First-principles data

At the r2SCAN ΔSCF level, Lu<sub>Hf</sub>-W<sub>Hf</sub> in monoclinic HfO<sub>2</sub> (space group P2<sub>1</sub>/c, #14) (charge +1, atom: Lu with 7 O at 2.13 to 2.35 Å, part of the defect) (remark: such values missed their lab check, which had only other elements) shows a Lu 4d BE shift referenced to the lutetium-on-hafnium defect with charge -1 of 0.58 eV, an initial-state contribution to the Lu 4d core-level shift relative to substitutional Lu on the Hf site in charge state -1 of 0.60 eV and a core-hole screening contribution to the Lu 4d binding-energy shift with respect to substitutional Lu_Hf with charge -1 of -0.02 eV.